{"formula": "a-In-Ga-O (cation ratio In:Ga = 1:1)", "case": "O atom (neighbours Ga at 1.88 Å (which has 4 O), Ga at 1.95 Å (5 O), In at 2.09 Å (5 O)), quenched structure 5, no defects", "xc": "HSE06 ΔSCF on r2SCAN geometries", "remark": "not checked against measurements; a learned potential made the glass", "core-level O 1s binding-energy shift (relative to its element's mean in the defect-free film) [eV]": 0.59}